AlAg3 [Pm-3m] / DFT-r2SCAN / volume 16.6 Å³ per atom
CdPdMg [P-3m1] / DFT-r2SCAN / density 7.73 g/cm³ / cohesive energy 2.76 eV/atom / states at Fermi level 0.30 per eV per atom
Be2MgO3 [Cmc21] / DFT-HSE06 / net magnetic moment 0.00 μB per atom
thallium(I) metavanadate [Pbcm] / r2SCAN+rVV10 / calculated least direct gap 3.03 eV
Mg2Lu5Li5O12 [F222] / r2SCANh / volume 11.2 Å³ per atom
TiW4C5 [R-3m] / DFT-r2SCAN / net magnetic moment 0.00 μB per atom
NbMnO4 [C2/m] / r2SCAN+U / calculated band gap 0.64 eV
KPaF6 [P-31c] / DFT-r2SCAN / formation energy -3.83 eV per atom
TaU2 [P6/mmm] / DFT-r2SCAN / shear modulus 128 GPa / Young's modulus 305 GPa
L12 PtCo3 / DFT-r2SCAN / largest atomic moment 2.12 μB / magnetisation 1.52 T / size of the spin polarisation at Fermi level 67 % / lead of parallel spins over the best other order 165.2 meV per magnetic atom [measured: PtCo3 (hexagonal, P63/mmc): saturation magnetisation 1.382 T]
Cu4CsSe3 [P4/mmm] / DFT-r2SCAN / volume 21.1 Å³ per atom
Fe2BaGeP [I4mm] / DFT-r2SCAN / volume 20.4 Å³ per atom